Computed values

Task: estimate the r²SCAN+rVV10 shifted to the HSE06 gap result for orthorhombic Ba2BiFeS5 (space group Pnma).
Answer: refractive index at 589 nm for light polarized along a 2.77, refractive index at 589 nm for light polarized along b 2.76 and n (E ∥ c, λ = 589 nm) 2.82